Calculated properties

Task: estimate the BLYP result for a (100) slab of Cu2 La4 O1 (space group I4/mmm) (7.4 Å thick film).
Answer: calculated E_gap 0.0 eV

Q: What does HSEsol give for a (100) slab of Se5 Sr1 Y4 (space group C2/m) (11.8 Å thick film)?
A: The calculated E_gap is 0.0 eV.

Q: What does PBEsol+DMFT give for the (100) surface of Cr2As (space group P4/nmm) (7.0 Å film)?
A: The calculated E_gap is 0.0 eV.

Task: estimate the r2SCAN result for a (010) slab of As1 In5 N1 P3 (space group Cm) (6.1 Å thick film).
Answer: calculated E_gap 1.1 eV

Task: estimate the OFR2 result for Cu6 Ir1 Nb3 Ru6 (space group P3m1).
Answer: calculated E_gap 0.0 eV

Task: estimate the LDA result for an ultrathin sheet of Fe1 Nb1 Se2 (space group P21/c) (layer count 2).
Answer: calculated E_gap 0.0 eV

Q: What does r2SCAN+SOC give for a (100) slab of B2 C1 S3 Zr6 (space group C2/m) (15.0 Å thick film)?
A: The calculated E_gap is 0.0 eV.

Task: estimate the HSE06 result for a (100) slab of Al4 Ba1 Ga2 (space group Cmmm) (9.0 Å thick film).
Answer: calculated E_gap 0.0 eV

Q: What does HSEsol give for a (110) slab of Mg1 Ni1 Si1 (space group Pnma) (10.1 Å thick film)?
A: The calculated E_gap is 0.0 eV.

Task: estimate the HSE06 result for CoNi2Se4 (space group C2/m).
Answer: calculated E_gap 0.0 eV

Q: What does HSE06 give for Cd1 O4 Rb2 Zn2 (space group C2/m)?
A: The calculated E_gap is 2.5 eV.

Task: estimate the HISS result for an ultrathin sheet of Br1 Rh1 Te1 (space group P3m1) (1-layer-thick film).
Answer: calculated E_gap 2.8 eV